Simulation summary

r2SCAN gives P substituting for Ir at the metastable form of the coincidence interface of IrAl(110) with O-terminated α-quartz SiO2(0001) (substituting on the most compressed Ir site, one solute atom per 1.27 nm², matched at 10:6 surface cells, rotated by 0°, SiO2 strained by 1.4% and -0.6%) (remark: not checked against measurements; an idealized interface, with no sites tried inside the SiO2; the partner has distorted; the clean interface may be only metastable; the host has moments that may be an artifact) a segregation energy relative to a substitutional site in bulk IrAl (negative = favorable segregation) of -2.90 eV.